DFT results

With ωB97X-D3(BJ), we obtain for the gas-phase protolysis Mo(CH2CHCH2)4 + HCOOH → Mo(CH2CHCH2)3(HCOO) + CH3CHCH2 a reaction entropy at 298 K and 1 bar of 30.8 J/(mol K) and a zero-point contribution to the reaction enthalpy of -5.8 kJ/mol.